DFT results

* clean NiSi(010) surface (indexed in Pnma with b as the shortest axis), surface Ni atom (bonded to 5 Si, and to B of the adsorbate; 0.1 Å below the adsorbate-free surface's top heavy atom) beside intact adsorbed BH3, at a coverage of 0.89/nm²: PBEsol ΔSCF on r2SCAN+rVV10 geometries (remark: its lab check passed, but had no case like this; the thin slab distorts; the surface is metastable, as it has a lower form) binding energy offset of the nickel 2p3/2 photoemission peak from the substrate's own peak -0.58 eV